Simulation summary

## NbLa2KO6 in C2/m
r2SCAN results
enthalpy of formation: -3.29 eV/atom

## L12 MnNi3 in Pm-3m
OFR2 results
enthalpy of formation: -0.14 eV/atom

## MnSrGe in P4/nmm
r2SCAN results
enthalpy of formation: -0.58 eV/atom

## AlInSe3 in P61
r2SCAN+rVV10 results
enthalpy of formation: -0.85 eV/atom

## TaPd6Cu5 in Cmmm
r2SCAN results
enthalpy of formation: -0.24 eV/atom

## AlHo3C3 in P3m1
r2SCAN+D4 results
enthalpy of formation: -0.16 eV/atom

## potassium barium orthophosphate in Pnma
r2SCAN+rVV10 results
enthalpy of formation: -2.95 eV/atom

## Fe3Zr in P63/mmc
r2SCAN+rVV10 results
enthalpy of formation: -0.13 eV/atom

## Rh2MgTe4 in C2/m, without spin polarization
r2SCAN+rVV10 results
enthalpy of formation: -0.43 eV/atom

## MnBi8Sb3S16Br4 in P-1
r2SCAN+rVV10 results
enthalpy of formation: -0.50 eV/atom

## Ru2MgY3 in P4/mmm
r2SCAN results
enthalpy of formation: -0.30 eV/atom

## Mn3NiCu2O8 in P4332
r2SCAN results
enthalpy of formation: -1.63 eV/atom

## CdAg2SiS4 in Pc
r2SCAN+rVV10 results
enthalpy of formation: -0.57 eV/atom

## ThTaGe2 in Pnma
r2SCAN+rVV10 results
enthalpy of formation: -0.53 eV/atom

## Cs2Te2 in P63/mmc
r2SCAN+rVV10 results
enthalpy of formation: -1.06 eV/atom

## Pt7ZnGe2 in I4/mmm
r2SCAN results
enthalpy of formation: -0.40 eV/atom